First-principles data

Calculations on an Mg atom dissolved interstitially in amorphous InGaZnO4 (charge +2, mean over cells' lowest sites) with DFT (r2SCAN) (remark: this method missed its lab check; a learned potential made the glass) yield a distance between Mg and the closest atom of 1.98 Å.
With DFT (r2SCAN), we obtain for interstitial Mg at the Lomer edge dislocation in cubic silicon (Fd-3m) (Burgers vector 1/2⟨110⟩, line along ⟨110⟩, glide plane (001), core structure: 5/7 ring, one defect per 15.4 Å of line) (remark: the crystal between the cell's cores is strongly sheared) a dNN(Mg), bulk, q = +2 of 2.5 Å and a q_Löwdin(Mg), bulk, defect charge +2 of 1.61 e.